| formula | space group | functional | remark | formation energy from the elements [eV per atom] |
|---|---|---|---|---|
| ordered Si0.125Ge0.875 | No. 146 | PET-OMat-S (machine-learned potential) | - | 0.13 |
| Be2CdZn2S5 | No. 160 | PBEsol | - | -0.82 |
| GaTaO4 | No. 65 | WC | doubtful: it includes the strain energy of another functional's geometry | -2.50 |
| ordered Zr0.75Ti0.25Se2 | No. 8 | r²SCAN | - | -1.41 |
| Sr4Te2BrCl3 | Cm | rVV10 | - | -2.30 |
| HfNbPtSe6 | No. 156 | HSE06 | doubtful: it includes the strain energy of another functional's geometry | -0.96 |
| HfW2TiSi4 | No. 6 | optB88-vdW | doubtful: it includes the strain energy of another functional's geometry | -0.26 |
| BaCdCu2P2 | No. 164 | PET-OMat-S (machine-learned potential) | - | -0.38 |